Relaxed structures from a DFT study of an O dangling bond (backed by one Ge) near the interface of GeO2 on Ge(111)

They can include metastable forms and reference structures, such as a clean host or a free molecule. Learned potentials proposed many of the starting structures, and made any amorphous part.

A periodic cell (Ge119H3O64, charge -1), relaxed in r2SCAN:
186
Lattice="12.0419 0 0 -2.007 10.4286 0 0.332 0.7601 27.855" pbc="T T T"
Ge 4.179 0.178 0.809
Ge 6.194 3.66 0.838
Ge 2.094 3.626 0.931
Ge 4.128 7.224 0.863
Ge 11.95 0.308 1.028
Ge 10.085 3.697 1.049
Ge 0.009 7.147 1.006
Ge 8.225 7.201 1.146
Ge 8.168 0.294 1.207
Ge 0.028 9.542 1.536
Ge 4.147 2.51 1.621
Ge 2.115 6.022 1.603
Ge 6.117 6.02 1.595
Ge 0.068 2.587 1.843
Ge 4.114 9.483 1.765
Ge 8.102 2.597 1.938
Ge 10.131 5.965 1.96
Ge 8.097 9.477 1.978
Ge 4.135 2.536 4.118
Ge 2.106 6.025 4.099
Ge 6.123 6.024 4.104
Ge 0.085 9.535 4.08
Ge 4.115 9.512 4.217
Ge 0.103 2.585 4.274
Ge 8.109 2.618 4.35
Ge 10.146 6.011 4.374
Ge 8.117 9.504 4.38
Ge 4.107 4.866 4.939
Ge 2.116 1.397 5.002
Ge 2.074 8.348 4.965
Ge 6.1 1.398 5.053
Ge 10.125 1.428 5.092
Ge 0.145 4.885 5.09
Ge 8.075 4.927 5.127
Ge 6.083 8.306 5.057
Ge 10.16 8.364 5.085
Ge 4.099 4.865 7.412
Ge 2.115 1.397 7.481
Ge 6.108 1.405 7.501
Ge 10.126 1.425 7.525
Ge 0.134 4.873 7.527
Ge 2.087 8.341 7.453
Ge 6.091 8.32 7.511
Ge 10.142 8.358 7.548
Ge 8.08 4.911 7.567
Ge 4.11 0.231 8.297
Ge 12.126 0.261 8.325
Ge 2.134 3.71 8.341
Ge 6.057 3.723 8.331
Ge 10.118 3.759 8.302
Ge 0.1 7.18 8.338
Ge 4.072 7.154 8.302
Ge 6.108 10.652 8.29
Ge 8.099 7.218 8.393
Ge 10.11 3.773 10.74
Ge 2.13 10.661 10.747
Ge 6.122 10.656 10.736
Ge 2.146 3.723 10.818
Ge 6.042 3.719 10.791
Ge 4.082 7.139 10.772
Ge 0.098 7.166 10.782
Ge 10.114 10.704 10.776
Ge 8.083 7.208 10.869
Ge 0.077 2.626 11.533
Ge 8.083 2.571 11.453
Ge 0.097 9.511 11.465
Ge 4.125 9.459 11.532
Ge 4.095 2.493 11.728
Ge 2.082 6.034 11.711
Ge 6.055 6.01 11.706
Ge 10.111 6.067 11.652
Ge 8.11 9.542 11.666
Ge 8.092 2.597 13.853
Ge 0.1 9.488 13.862
Ge 0.072 2.654 13.964
Ge 4.176 9.432 13.969
Ge 10.081 6.049 14.123
Ge 6.034 5.942 14.209
Ge 2.028 6.071 14.217
Ge 8.12 9.547 14.154
Ge 4.087 2.419 14.256
Ge 10.081 1.527 14.695
Ge 1.914 1.298 14.76
Ge 6.249 1.283 14.772
Ge 8.094 4.818 14.818
Ge 10.185 8.41 14.809
Ge 2.098 8.49 14.811
Ge 6.15 8.29 14.925
Ge 3.95 4.743 15.003
Ge 0 4.896 14.992
O 6.923 0.751 16.35
H 8.249 4.637 16.321
O 1.226 1.094 16.412
O 9.94 2.145 16.366
O 2.082 9.068 16.526
O 10.558 8.616 16.562
O 3.716 4.368 16.725
O 6.425 8.262 16.707
O 3.957 7.176 17.272
Ge 0.215 5.257 17.45
O 1.25 6.671 17.395
Ge -1.301 10.149 17.379
O 6.219 5.555 17.629
Ge 5.605 7.187 17.825
Ge 2.425 7.872 17.771
Ge 7.01 1.238 18.013
Ge 10.19 1.566 17.983
O 9.167 10.544 18.044
O 6.245 2.812 18.06
Ge 2.97 3.855 18.193
O 1.24 4.052 18.248
O 3.298 2.15 18.379
O 10.918 5.853 18.415
O -0.077 9.991 18.618
O 8.62 1.254 18.67
Ge 6.791 4.322 18.732
O 8.533 4.34 18.722
O 11.058 2.857 18.783
O 4.166 10.419 18.873
O 8.507 7.096 19.305
Ge 9.497 5.648 19.388
O 2.46 8.347 19.442
Ge 2.561 0.976 19.456
O 3.634 4.83 19.489
O 5.755 7.65 19.492
Ge 3.15 9.808 20.139
Ge 11.849 2.592 20.343
Ge 7.297 7.848 20.331
O 7.549 9.56 20.324
O 1.272 1.664 20.371
O 6.249 4.407 20.392
O 1.84 10.897 20.509
Ge 4.583 4.584 20.93
O 10.591 1.687 21.133
O 0.252 4.081 21.113
O 9.807 5.331 21.06
O 4.056 9.553 21.597
Ge 8.301 10.463 21.623
O 0.116 6.83 21.679
O 4.039 3.22 21.867
Ge 11.32 5.295 21.945
O 4.535 6.008 21.913
O 7.192 7.105 21.911
O 9.613 9.593 22.37
O 0.336 9.65 22.616
Ge 5.836 6.633 22.908
Ge 0.641 7.96 22.896
O 2.371 7.795 23.075
O 7.389 10.505 23.116
Ge 3.717 8.898 23.197
O 1.993 1.922 23.265
H 11.074 4.952 23.39
Ge 3.357 2.974 23.459
O 5.106 7.981 23.735
Ge -0.249 10.721 23.891
O 6.32 5.388 24.07
Ge 8.774 9.805 24.082
O 2.821 4.494 24.158
O -0.192 7.543 24.381
O 8.75 8.054 24.412
O 3.613 10.143 24.405
O 4.548 2.329 24.578
O 10.267 10.641 24.664
O 0.885 10.492 25.242
Ge 4.502 0.716 25.291
O 10.169 2.998 25.564
O 7.937 10.336 25.613
O 9.172 5.661 25.742
Ge 2.931 5.096 25.789
Ge 6.173 5.478 25.824
Ge 0.42 6.823 25.831
O -0.14 5.174 25.947
O 2.158 6.661 25.863
Ge 8.531 7.296 25.932
O 4.517 5.536 26.343
O 6.832 7.018 26.325
Ge 10.191 1.418 26.375
Ge 10.325 4.522 26.442
O 5.015 0.818 26.949
O 6.828 4.25 26.911
O 2.333 4.01 27.023
O -0.023 7.895 27.115
H 4.433 8.134 27.201
O 11.729 1.49 27.253
O 9.129 8.157 27.319
O 8.739 1.51 27.373

A periodic cell (Ge119H3O64, charge -1), relaxed in r2SCAN:
186
Lattice="12.0419 0 0 -2.007 10.4286 0 0.332 0.7601 27.855" pbc="T T T"
Ge 4.258 0.21 0.739
Ge 6.264 3.656 0.79
Ge 4.17 7.207 0.847
Ge 0.053 7.154 0.94
Ge 11.996 0.29 1.004
Ge 2.15 3.6 0.978
Ge 10.185 3.739 1.092
Ge 8.218 0.254 1.181
Ge 8.232 7.247 1.184
Ge 0.096 9.551 1.479
Ge 4.225 2.51 1.627
Ge 2.147 6.013 1.582
Ge 6.152 6.006 1.596
Ge 4.149 9.473 1.747
Ge 0.124 2.564 1.865
Ge 8.174 2.587 1.866
Ge 10.174 6.018 1.949
Ge 8.149 9.506 2.032
Ge 4.178 2.53 4.119
Ge 2.129 6.023 4.084
Ge 6.147 6.01 4.104
Ge 0.122 9.53 4.051
Ge 4.14 9.505 4.202
Ge 0.133 2.562 4.291
Ge 8.147 2.597 4.299
Ge 10.17 6.024 4.366
Ge 8.154 9.508 4.422
Ge 4.127 4.858 4.938
Ge 2.154 1.385 4.998
Ge 6.141 1.391 5.045
Ge 2.101 8.342 4.957
Ge 6.108 8.301 5.05
Ge 10.148 1.429 5.112
Ge 0.167 4.88 5.074
Ge 8.105 4.908 5.104
Ge 10.201 8.367 5.098
Ge 4.112 4.857 7.411
Ge 2.104 8.343 7.449
Ge 2.131 1.39 7.48
Ge 6.136 1.404 7.499
Ge 10.137 1.43 7.541
Ge 0.148 4.872 7.517
Ge 6.106 8.322 7.504
Ge 8.1 4.904 7.555
Ge 10.162 8.36 7.562
Ge 4.13 0.236 8.29
Ge 0.095 0.264 8.337
Ge 2.142 3.704 8.341
Ge 6.075 3.723 8.332
Ge 10.136 3.762 8.311
Ge 4.091 7.149 8.289
Ge 0.121 7.177 8.341
Ge 6.125 10.65 8.309
Ge 8.107 7.216 8.389
Ge 10.12 3.779 10.749
Ge 2.131 10.671 10.74
Ge 2.142 3.715 10.824
Ge 6.051 3.721 10.798
Ge 4.099 7.136 10.755
Ge 0.102 7.17 10.786
Ge 6.126 10.659 10.761
Ge 10.107 10.709 10.792
Ge 8.072 7.216 10.873
Ge 8.095 2.582 11.47
Ge 0.098 9.52 11.457
Ge 4.114 9.453 11.515
Ge 0.073 2.625 11.575
Ge 10.1 6.079 11.641
Ge 4.096 2.503 11.736
Ge 2.103 6.037 11.684
Ge 6.05 6.004 11.733
Ge 8.108 9.545 11.706
Ge 0.079 9.495 13.85
Ge 8.088 2.626 13.874
Ge 4.138 9.432 13.944
Ge 0.058 2.671 14.019
Ge 10.06 6.074 14.1
Ge 2.068 6.078 14.178
Ge 8.097 9.569 14.213
Ge 4.07 2.421 14.27
Ge 6.009 5.938 14.259
Ge 6.232 1.286 14.719
Ge 1.904 1.293 14.786
Ge 10.053 1.557 14.773
Ge 10.176 8.418 14.819
Ge 2.067 8.481 14.812
Ge 8.089 4.842 14.855
Ge 0.021 4.975 14.913
Ge 6.094 8.301 14.925
Ge 3.912 4.714 15.104
O 6.902 0.699 16.272
O 1.266 1.061 16.446
H 8.258 4.677 16.357
O 9.881 2.154 16.451
O 10.664 8.584 16.547
O 1.956 8.99 16.537
O 6.224 8.295 16.715
O 3.543 4.232 16.788
Ge 0.097 5.39 17.333
O 3.781 7.087 17.349
Ge -1.32 10.12 17.39
O 6.496 2.965 17.743
O 6.149 5.607 17.713
Ge 5.451 7.207 17.849
O 9.046 10.392 17.835
Ge 6.929 1.281 17.909
O 10.482 5.622 17.863
O 0.976 6.786 17.918
Ge 2.3 7.896 17.873
Ge 10.084 1.409 18.017
O 0.96 4.065 18.118
Ge 2.686 3.9 18.272
O 8.491 1.032 18.639
O 2.972 2.243 18.707
O -0.224 10.024 18.74
O 3.676 10.818 18.691
Ge 6.715 4.34 18.785
O 10.899 2.584 19.003
O 8.422 7.254 19.088
O 8.395 4.454 19.23
Ge 9.463 5.848 19.26
O 3.304 4.957 19.536
O 5.664 7.781 19.473
O 2.483 8.493 19.487
Ge 2.279 0.984 19.717
Ge 3.044 10.035 20.117
Ge 7.26 7.905 20.232
O 5.88 4.071 20.291
O 7.579 9.592 20.398
Ge 11.496 2.413 20.647
O 0.886 1.402 20.673
O 10.297 6.092 20.744
O 1.636 10.911 20.676
Ge 4.312 4.545 20.904
O 0.046 3.949 21.214
O 4.287 10.022 21.301
O 10.105 1.785 21.511
O 0.859 6.64 21.712
O 7.2 6.909 21.683
O 3.635 3.221 21.817
Ge -0.499 5.509 21.835
O 4.502 5.913 21.947
Ge 7.586 10.557 21.875
O 0.229 9.431 22.503
O 9.083 9.944 22.587
Ge 5.881 6.569 22.806
Ge 1.24 7.989 22.786
O 2.877 8.458 22.866
O 6.207 10.377 22.861
Ge 4.543 9.464 22.986
H 10.965 5.375 23.221
O 1.969 1.728 23.467
Ge 3.244 2.911 23.485
O 5.356 7.995 23.609
Ge 0.069 10.458 23.905
O 6.396 5.349 24.006
O 2.686 4.403 24.231
O 0.339 7.522 24.254
Ge 9.165 9.709 24.285
O 4.16 10.421 24.43
O 4.594 2.369 24.468
O 8.772 8.025 24.503
O -1.301 10.081 24.898
O 1.367 10.251 25.07
O 8.037 10.76 25.079
Ge 4.835 0.767 25.188
O 10.161 3.091 25.689
O -0.056 5.201 25.828
Ge 6.226 5.379 25.753
Ge 0.608 6.824 25.788
Ge 2.96 4.972 25.85
O 9.248 5.704 25.886
Ge 8.506 7.269 26.025
O 2.314 6.582 26.067
O 4.595 5.283 26.327
O 6.808 6.941 26.311
Ge 10.227 1.473 26.354
Ge 10.473 4.609 26.514
O 5.138 0.998 26.897
O 6.949 4.21 26.876
O 2.333 3.911 27.091
O -0.04 7.823 27.057
O 11.769 1.331 27.189
H 4.48 8.099 27.183
O 8.784 1.142 27.284
O 8.967 8.339 27.316

A periodic cell (Ge119H3O64, net moment 1 μB), relaxed in r2SCAN:
186
Lattice="12.0419 0 0 -2.007 10.4286 0 0.332 0.7601 27.855" pbc="T T T"
Ge 4.202 0.217 0.782
Ge 6.192 3.694 0.806
Ge 2.096 3.63 0.934
Ge 4.109 7.235 0.854
Ge 11.904 0.317 0.97
Ge -0.015 7.165 0.968
Ge 10.096 3.761 1.124
Ge 8.134 0.256 1.179
Ge 8.177 7.287 1.191
Ge 0.019 9.571 1.467
Ge 4.158 2.534 1.625
Ge 2.094 6.032 1.582
Ge 6.1 6.042 1.602
Ge 0.068 2.588 1.826
Ge 4.086 9.48 1.791
Ge 8.096 2.591 1.865
Ge 10.105 6.04 1.971
Ge 8.08 9.537 2.043
Ge 0.072 9.542 4.042
Ge 4.13 2.543 4.117
Ge 2.085 6.029 4.081
Ge 6.104 6.025 4.107
Ge 4.096 9.508 4.233
Ge 0.094 2.571 4.26
Ge 8.096 2.596 4.296
Ge 10.12 6.032 4.379
Ge 8.11 9.522 4.429
Ge 4.087 4.87 4.937
Ge 2.113 1.395 4.99
Ge 6.094 1.399 5.049
Ge 2.052 8.346 4.958
Ge 10.113 1.443 5.102
Ge 0.126 4.883 5.063
Ge 8.06 4.908 5.101
Ge 6.072 8.306 5.064
Ge 10.161 8.376 5.096
Ge 4.083 4.865 7.408
Ge 2.071 8.34 7.447
Ge 2.107 1.393 7.47
Ge 6.105 1.407 7.495
Ge 10.113 1.435 7.531
Ge 0.12 4.869 7.505
Ge 8.069 4.9 7.548
Ge 6.079 8.318 7.514
Ge 10.138 8.361 7.555
Ge 4.107 0.232 8.286
Ge 12.119 0.265 8.32
Ge 2.12 3.707 8.33
Ge 6.048 3.724 8.326
Ge 10.111 3.763 8.304
Ge 0.095 7.17 8.337
Ge 4.061 7.152 8.302
Ge 6.102 10.651 8.293
Ge 8.091 7.21 8.382
Ge 10.103 3.77 10.74
Ge 2.128 10.66 10.734
Ge 6.117 10.651 10.74
Ge 2.133 3.717 10.809
Ge 6.032 3.718 10.784
Ge 4.074 7.133 10.771
Ge 0.095 7.154 10.781
Ge 10.108 10.702 10.768
Ge 8.072 7.201 10.86
Ge 0.098 9.506 11.442
Ge 0.07 2.617 11.541
Ge 8.077 2.569 11.45
Ge 4.12 9.453 11.533
Ge 10.103 6.061 11.645
Ge 4.088 2.492 11.72
Ge 2.084 6.021 11.717
Ge 6.047 6.002 11.714
Ge 8.113 9.534 11.663
Ge 8.079 2.598 13.849
Ge 0.099 9.481 13.832
Ge 0.063 2.643 13.974
Ge 4.167 9.421 13.97
Ge 10.067 6.04 14.108
Ge 4.078 2.42 14.244
Ge 6.019 5.932 14.224
Ge 2.027 6.055 14.225
Ge 8.127 9.544 14.152
Ge 10.065 1.522 14.696
Ge 1.921 1.283 14.752
Ge 6.238 1.276 14.758
Ge 8.087 4.813 14.83
Ge 10.202 8.393 14.794
Ge 2.088 8.473 14.807
Ge 6.159 8.287 14.915
Ge -0.01 4.894 14.972
Ge 3.944 4.725 15.055
O 6.891 0.747 16.34
H 8.245 4.635 16.334
O 1.3 1.065 16.421
O 9.884 2.133 16.366
O 10.671 8.571 16.524
O 2.035 9.024 16.526
O 6.467 8.278 16.687
O 3.744 4.294 16.772
O 4.004 7.215 17.269
Ge -1.278 10.111 17.349
Ge 0.215 5.237 17.419
O 1.359 6.561 17.439
O 6.253 5.597 17.693
Ge 5.648 7.236 17.836
Ge 2.447 7.851 17.771
O 9.107 10.42 17.834
Ge 10.161 1.453 17.943
Ge 6.985 1.251 17.998
O 6.308 2.861 18.017
Ge 2.918 3.851 18.231
O 1.182 3.96 18.169
O 10.906 5.827 18.361
O 3.252 2.169 18.567
O 8.595 1.148 18.655
O -0.131 9.99 18.659
O 11.053 2.675 18.804
Ge 6.806 4.343 18.779
O 4.027 10.506 18.839
O 8.546 4.357 18.878
O 8.531 7.151 19.253
Ge 9.526 5.715 19.406
O 2.451 8.346 19.435
O 3.536 4.883 19.514
O 5.81 7.792 19.475
Ge 2.466 0.955 19.562
Ge 3.096 9.827 20.129
Ge 7.366 7.944 20.299
O 7.779 9.623 20.323
Ge 11.749 2.52 20.412
O 6.172 4.367 20.409
O 1.121 1.507 20.503
O 1.749 10.83 20.6
Ge 4.513 4.603 20.93
O 0.258 4.056 21.011
O 9.932 5.574 21.083
O 10.404 1.893 21.32
O 4.085 9.555 21.525
O 0.432 6.744 21.689
Ge 7.83 10.707 21.716
O 3.924 3.243 21.86
Ge -0.587 5.308 21.91
O 4.542 6.022 21.931
O 7.237 7.136 21.852
O 0.207 9.534 22.59
O 9.218 10.034 22.573
O 6.337 10.702 22.559
Ge 5.89 6.652 22.858
Ge 0.81 7.92 22.911
Ge 3.917 9.039 23.191
H 11.191 4.942 23.346
O 2.508 7.992 23.259
O 2.039 1.834 23.402
Ge 3.353 2.98 23.486
O 5.237 8.022 23.71
O 6.387 5.417 24.035
Ge 0.001 10.606 23.962
O 2.751 4.478 24.175
O -0.108 7.454 24.334
Ge 9.117 9.814 24.276
O 3.942 10.334 24.361
O 8.722 8.137 24.51
O 4.604 2.41 24.581
O -1.384 10.266 24.939
O 7.928 10.865 24.979
O 1.253 10.34 25.161
Ge 4.762 0.792 25.269
O 9.94 3.128 25.729
Ge 2.925 5.074 25.804
Ge 6.178 5.48 25.779
Ge 0.421 6.775 25.829
O -0.132 5.119 25.932
O 9.231 5.802 25.868
O 2.155 6.636 25.954
Ge 8.482 7.361 26.03
Ge 10.081 1.494 26.338
O 4.525 5.513 26.297
O 6.788 7.031 26.326
Ge 10.334 4.619 26.56
O 6.853 4.274 26.882
O 5.164 0.935 26.952
O 2.357 3.969 27.034
O -0.154 7.806 27.098
O 11.627 1.384 27.172
H 4.426 8.154 27.194
O 8.673 1.044 27.27
O 8.933 8.419 27.333

A periodic cell (Ge119H3O64, net moment 1 μB), relaxed in r2SCAN:
186
Lattice="12.0419 0 0 -2.007 10.4286 0 0.332 0.7601 27.855" pbc="T T T"
Ge 4.174 0.182 0.789
Ge 6.189 3.656 0.823
Ge 4.125 7.224 0.844
Ge 2.09 3.627 0.915
Ge 11.945 0.313 1.014
Ge 10.079 3.695 1.026
Ge 0.001 7.148 0.994
Ge 8.221 7.199 1.129
Ge 8.167 0.299 1.187
Ge 0.035 9.54 1.541
Ge 4.152 2.507 1.623
Ge 2.122 6.02 1.601
Ge 6.121 6.014 1.595
Ge 0.071 2.591 1.84
Ge 4.122 9.479 1.755
Ge 8.109 2.599 1.937
Ge 10.137 5.954 1.954
Ge 8.104 9.472 1.972
Ge 4.132 2.535 4.113
Ge 2.107 6.026 4.092
Ge 6.121 6.022 4.1
Ge 0.085 9.535 4.078
Ge 4.115 9.512 4.205
Ge 0.101 2.583 4.266
Ge 8.107 2.619 4.346
Ge 10.142 6.011 4.366
Ge 8.116 9.505 4.372
Ge 4.114 4.862 4.946
Ge 2.122 1.394 5.007
Ge 2.082 8.346 4.969
Ge 6.107 1.394 5.054
Ge 10.13 1.426 5.095
Ge 0.153 4.884 5.087
Ge 8.079 4.926 5.134
Ge 6.09 8.303 5.059
Ge 10.168 8.36 5.087
Ge 4.1 4.863 7.415
Ge 2.115 1.395 7.484
Ge 6.108 1.403 7.501
Ge 10.127 1.424 7.526
Ge 0.133 4.873 7.523
Ge 2.089 8.34 7.455
Ge 6.092 8.319 7.511
Ge 10.141 8.357 7.549
Ge 8.08 4.91 7.572
Ge 4.115 0.229 8.302
Ge 12.131 0.258 8.331
Ge 2.139 3.708 8.344
Ge 6.063 3.72 8.339
Ge 10.124 3.757 8.308
Ge 0.106 7.177 8.341
Ge 4.079 7.151 8.31
Ge 6.114 10.65 8.296
Ge 8.104 7.217 8.4
Ge 10.112 3.773 10.746
Ge 2.13 10.659 10.749
Ge 6.123 10.654 10.741
Ge 2.146 3.723 10.82
Ge 6.042 3.718 10.798
Ge 4.083 7.136 10.777
Ge 0.098 7.164 10.784
Ge 10.113 10.704 10.781
Ge 8.083 7.208 10.874
Ge 0.082 2.623 11.542
Ge 8.089 2.568 11.461
Ge 0.101 9.508 11.47
Ge 4.13 9.456 11.54
Ge 4.098 2.49 11.735
Ge 2.086 6.031 11.718
Ge 6.059 6.008 11.715
Ge 10.116 6.065 11.66
Ge 8.114 9.54 11.675
Ge 8.095 2.599 13.86
Ge 0.1 9.487 13.865
Ge 0.073 2.657 13.971
Ge 4.177 9.43 13.975
Ge 10.084 6.048 14.129
Ge 6.036 5.941 14.217
Ge 2.026 6.071 14.221
Ge 8.121 9.548 14.161
Ge 4.088 2.418 14.26
Ge 10.086 1.526 14.705
Ge 1.918 1.295 14.768
Ge 6.256 1.28 14.779
Ge 8.099 4.818 14.827
Ge 10.191 8.408 14.818
Ge 2.102 8.488 14.819
Ge 6.155 8.287 14.936
Ge 3.954 4.743 15.008
Ge 0.004 4.894 15.005
H 8.248 4.64 16.33
O 6.926 0.75 16.353
O 1.222 1.093 16.412
O 9.94 2.145 16.37
O 2.08 9.068 16.528
O 10.56 8.617 16.566
O 3.7 4.364 16.72
O 6.429 8.261 16.712
O 3.958 7.182 17.264
O 1.253 6.671 17.384
Ge -1.302 10.15 17.388
Ge 0.216 5.26 17.462
O 6.213 5.553 17.626
Ge 5.603 7.184 17.829
Ge 2.427 7.872 17.775
Ge 7.008 1.239 18.019
Ge 10.187 1.567 17.991
O 9.161 10.541 18.04
O 6.244 2.813 18.055
Ge 2.968 3.855 18.199
O 1.238 4.053 18.254
O 3.297 2.152 18.385
O 10.912 5.86 18.409
O -0.076 9.995 18.622
O 8.618 1.256 18.674
Ge 6.79 4.323 18.732
O 8.531 4.344 18.718
O 11.059 2.857 18.786
O 4.159 10.415 18.868
O 8.502 7.1 19.302
Ge 9.493 5.653 19.387
O 2.458 8.345 19.445
Ge 2.561 0.978 19.465
O 3.639 4.842 19.481
O 5.752 7.649 19.494
Ge 3.15 9.807 20.142
Ge 11.848 2.595 20.348
Ge 7.296 7.852 20.331
O 7.542 9.564 20.327
O 1.27 1.663 20.378
O 6.248 4.407 20.392
O 1.841 10.896 20.515
Ge 4.582 4.588 20.926
O 10.588 1.691 21.136
O 0.252 4.086 21.112
O 9.805 5.335 21.058
O 4.059 9.55 21.598
Ge 8.295 10.468 21.625
O 0.115 6.837 21.672
O 4.026 3.223 21.854
Ge 11.319 5.301 21.94
O 4.533 6.008 21.915
O 7.192 7.109 21.912
O 9.607 9.593 22.369
O 0.331 9.657 22.615
Ge 5.835 6.636 22.904
Ge 0.638 7.967 22.888
O 2.366 7.8 23.083
O 7.389 10.51 23.123
Ge 3.717 8.898 23.198
O 1.982 1.929 23.27
Ge 3.35 2.978 23.448
H 11.068 4.963 23.385
O 5.103 7.977 23.741
Ge -0.256 10.726 23.89
O 6.322 5.389 24.068
Ge 8.774 9.799 24.076
O 2.822 4.5 24.152
O -0.194 7.544 24.376
O 8.748 8.046 24.405
O 3.616 10.141 24.41
O 4.545 2.333 24.566
O 10.261 10.64 24.666
O 0.881 10.498 25.242
Ge 4.499 0.721 25.274
O 10.183 2.992 25.543
O 7.941 10.32 25.621
O 9.169 5.651 25.734
Ge 2.936 5.097 25.78
Ge 6.172 5.475 25.816
Ge 0.426 6.826 25.82
O 2.163 6.661 25.874
Ge 8.531 7.287 25.921
O -0.132 5.177 25.951
O 6.838 7.007 26.337
Ge 10.203 1.413 26.352
Ge 10.333 4.516 26.417
O 4.519 5.527 26.352
O 5.011 0.834 26.938
O 6.827 4.243 26.906
O 2.336 4.006 27.016
O -0.018 7.898 27.108
O 11.737 1.496 27.243
H 4.439 8.128 27.183
O 9.14 8.141 27.312
O 8.759 1.529 27.365

A periodic cell (Ge119H3O64, charge -1), relaxed in HSE06:
186
Lattice="12.0419 0 0 -2.007 10.4286 0 0.332 0.7601 27.855" pbc="T T T"
Ge 4.178 0.177 0.818
Ge 6.194 3.66 0.839
Ge 2.097 3.627 0.945
Ge 4.13 7.22 0.872
Ge 11.949 0.309 1.039
Ge 0.011 7.146 1.014
Ge 10.085 3.697 1.053
Ge 8.168 0.291 1.215
Ge 8.225 7.198 1.155
Ge 0.028 9.542 1.544
Ge 4.151 2.509 1.631
Ge 2.117 6.022 1.619
Ge 6.119 6.017 1.605
Ge 4.115 9.48 1.771
Ge 0.068 2.59 1.852
Ge 8.103 2.597 1.94
Ge 10.133 5.963 1.967
Ge 8.098 9.475 1.988
Ge 4.137 2.535 4.123
Ge 2.107 6.025 4.108
Ge 6.124 6.021 4.109
Ge 0.085 9.534 4.084
Ge 4.115 9.51 4.221
Ge 0.104 2.583 4.28
Ge 8.109 2.617 4.353
Ge 10.148 6.01 4.38
Ge 8.118 9.502 4.389
Ge 4.109 4.864 4.943
Ge 2.118 1.395 5.004
Ge 2.074 8.348 4.968
Ge 6.102 1.397 5.054
Ge 10.125 1.427 5.093
Ge 0.147 4.883 5.093
Ge 8.077 4.926 5.129
Ge 6.083 8.303 5.059
Ge 10.163 8.363 5.089
Ge 4.1 4.863 7.412
Ge 2.117 1.395 7.481
Ge 6.11 1.403 7.5
Ge 10.128 1.423 7.524
Ge 0.136 4.869 7.528
Ge 2.087 8.34 7.453
Ge 6.092 8.317 7.51
Ge 10.143 8.356 7.55
Ge 8.081 4.908 7.568
Ge 4.112 0.23 8.293
Ge 12.128 0.26 8.322
Ge 2.137 3.707 8.339
Ge 6.059 3.721 8.329
Ge 10.119 3.756 8.299
Ge 0.103 7.176 8.335
Ge 4.073 7.152 8.3
Ge 6.11 10.65 8.285
Ge 8.1 7.216 8.39
Ge 10.111 3.769 10.736
Ge 2.133 10.66 10.741
Ge 6.125 10.654 10.729
Ge 2.15 3.721 10.813
Ge 6.041 3.716 10.786
Ge 4.084 7.137 10.766
Ge 0.101 7.161 10.777
Ge 10.116 10.702 10.772
Ge 8.082 7.205 10.862
Ge 8.083 2.568 11.447
Ge 0.079 2.625 11.527
Ge 0.1 9.507 11.452
Ge 4.128 9.458 11.52
Ge 10.111 6.064 11.641
Ge 4.095 2.491 11.724
Ge 2.086 6.031 11.705
Ge 6.055 6.006 11.698
Ge 8.112 9.54 11.655
Ge 8.09 2.596 13.848
Ge 0.104 9.48 13.847
Ge 0.076 2.659 13.956
Ge 4.181 9.433 13.954
Ge 10.081 6.048 14.106
Ge 8.122 9.547 14.138
Ge 4.085 2.414 14.245
Ge 6.031 5.936 14.198
Ge 2.034 6.071 14.207
Ge 1.914 1.29 14.745
Ge 10.085 1.528 14.68
Ge 6.244 1.282 14.763
Ge 8.095 4.819 14.81
Ge 10.186 8.406 14.791
Ge 2.108 8.488 14.801
Ge 6.151 8.286 14.908
Ge 3.95 4.736 15.005
Ge 0.003 4.905 14.98
O 6.882 0.759 16.35
O 9.957 2.134 16.35
H 8.245 4.648 16.316
O 1.233 1.064 16.388
O 10.552 8.613 16.537
O 2.111 9.062 16.51
O 3.708 4.359 16.723
O 6.404 8.257 16.685
O 3.954 7.164 17.301
Ge 0.216 5.287 17.43
O 1.232 6.706 17.407
Ge -1.31 10.136 17.36
O 6.223 5.566 17.646
Ge 5.607 7.193 17.82
Ge 2.43 7.883 17.768
Ge 7.003 1.248 18.005
Ge 10.19 1.552 17.963
O 6.265 2.827 18.049
O 9.153 10.528 17.999
Ge 2.953 3.855 18.188
O 1.23 4.078 18.214
O 3.253 2.152 18.377
O 10.894 5.841 18.37
O 8.618 1.251 18.632
O -0.103 9.999 18.61
Ge 6.792 4.329 18.737
O 8.525 4.373 18.745
O 11.059 2.816 18.789
O 4.16 10.466 18.902
O 8.526 7.132 19.308
Ge 9.5 5.68 19.38
O 2.466 8.381 19.427
Ge 2.531 0.975 19.453
O 3.608 4.798 19.505
O 5.781 7.678 19.472
Ge 3.136 9.835 20.142
Ge 7.308 7.869 20.326
O 1.243 1.653 20.366
Ge 11.826 2.582 20.355
O 6.226 4.384 20.384
O 7.548 9.575 20.356
O 1.813 10.902 20.496
Ge 4.572 4.566 20.933
O 9.829 5.378 21.045
O 0.233 4.074 21.105
O 10.574 1.702 21.168
O 4.025 9.589 21.606
O 0.152 6.817 21.694
Ge 8.279 10.483 21.656
O 4.045 3.216 21.885
Ge 11.328 5.3 21.938
O 4.546 5.988 21.913
O 7.186 7.093 21.884
O 9.594 9.62 22.391
O 0.316 9.63 22.627
Ge 5.844 6.626 22.893
Ge 0.657 7.953 22.906
O 2.384 7.818 23.088
Ge 3.732 8.911 23.199
O 7.387 10.513 23.151
O 2.006 1.904 23.272
H 11.062 4.95 23.378
Ge 3.362 2.957 23.468
O 5.124 7.987 23.695
Ge -0.243 10.71 23.897
O 6.329 5.402 24.071
Ge 8.781 9.812 24.102
O 2.82 4.461 24.182
O -0.169 7.523 24.384
O 8.758 8.066 24.433
O 3.63 10.13 24.427
O 4.557 2.305 24.57
O 10.281 10.633 24.673
O 0.907 10.479 25.226
Ge 4.517 0.706 25.297
O 10.164 3 25.586
O 7.957 10.345 25.629
Ge 2.935 5.087 25.797
Ge 6.176 5.48 25.82
O 9.168 5.663 25.765
Ge 0.427 6.816 25.839
O 2.157 6.642 25.864
Ge 8.53 7.295 25.939
O -0.149 5.179 25.962
O 4.52 5.534 26.322
O 6.835 7.013 26.323
Ge 10.191 1.423 26.391
Ge 10.324 4.525 26.448
O 6.814 4.259 26.916
O 4.993 0.824 26.959
O 2.345 4.02 27.043
O -0.004 7.881 27.126
H 4.433 8.126 27.209
O 11.72 1.492 27.274
O 9.123 8.139 27.332
O 8.742 1.498 27.384
